According to r²SCAN, the (110) surface of MnFeGa (I4mm) (ending in MnFeGa over MnFeGa) has a moment within spheres of topmost atoms (Mn) of 3.87 μB and a moment within spheres of topmost atoms (Fe) of 2.83 μB.

At the HSE06 level, the Va(Cd)-Ag(Cd) complex in zinc-blende CdTe (remark: Ag_Cd–v_Cd(-3) is lower with its parts further apart; Ag_Cd–v_Cd can rearrange into a lower defect; shallow levels aren't counted) shows a lowest stable charge of -3 e.

At the r²SCAN level, an orthorhombic IrCuSiS4(1 0 1) slab (Imma) (outermost layer Cu, subsurface 3 S, from the bulk band edges) shows an ionization potential of 6.20 eV.

According to r²SCAN+rVV10 with HSE06 band edges, Br on Se's site in In2Se3 (Imm2) (site 2a at 0 0 0.28, in the growth that favours it most) has a formation energy with Fermi level at valence band top (charge +1) of -0.28 eV, a formation energy with Fermi level at valence band top (charge 0) of 0.84 eV and a formation energy with Fermi level at valence band top (charge -1) of 2.35 eV.

At the r²SCAN with HSE06 band edges level, Y(W) in monoclinic WYN3 (C2/c) shows a transition level above valence band (+1/-3) of 1.99 eV and a transition level below conduction band (+1/-3) of 1.38 eV.

According to r²SCAN+rVV10 with HSE06 band edges, F(O) in orthorhombic Bi3B5O12 (Pnma) (growth environment most conducive to this defect, lattice site 4c (0.34, 0.25, 0.15)) has a formation energy with Fermi level in mid gap of 0.21 eV.

According to RPA+ on r²SCAN's orbitals, the boron–vacancy pair moving on the silicon sublattice in 4H-SiC (q=-2, unpaired electrons: 3) (remark: The program warned of lost_moment; this method missed its lab check) has a migration barrier (within the (0 0 1) plane) of 3.44 eV.

At the r²SCAN+rVV10 with HSE06 band edges level, P(As) in monoclinic Ba3Si2As4 (C2/c) (8f (0.25, 0.2, 0.29)) shows a transition level above valence band (+1/0) of 0.01 eV and a transition level below conduction band (+1/0) of 1.31 eV.

According to r²SCAN with HSE06 band edges, Zr(Sc) in orthorhombic perovskite ScYO3 (under the most favorable growth conditions for the defect) (remark: further charges may be stable) has a formation energy with Fermi level at valence band top (charge +1) of -4.16 eV, a formation energy with Fermi level at valence band top (charge 0) of 1.25 eV, a formation energy with Fermi level at valence band top (charge -1) of 6.80 eV, a formation energy with Fermi level at valence band top (charge -2) of 12.08 eV and a formation energy with Fermi level at valence band top (charge -3) of 18.19 eV.

According to DD-RSH-CAM, Va(S) in rhombohedral Zn3Cu6As4S12 (R3) (crystallographic site 9b, atomic coordinates (0.19, 0.13, 0.75)) has a transition level above valence band (+1/0) of 0.71 eV and a transition level below conduction band (+1/0) of 1.24 eV.

According to r²SCAN+U, a random substitutional alloy of SrxCa1−xV3O7 (x = 0.375) (Pnma) has a volume of 13.2 Å³/atom.

According to r²SCAN with HSE06 band edges, Na(Ca) in monoclinic CaH2P2O7 (C2/c) (remark: further charges may be stable) has a zero phonon line (electron capture at charge 0) of 5.25 eV, a relaxation energy (electron capture at charge 0) of 1.78 eV, a mean phonon energy (electron capture at charge 0) of 102 meV, a lower bound on the Huang Rhys factor (electron capture at charge 0) of 17.5, a classical barrier to nonradiative capture (electron capture at charge 0) of 1.70 eV and an emission peak if radiative (electron capture at charge 0) of 3.47 eV.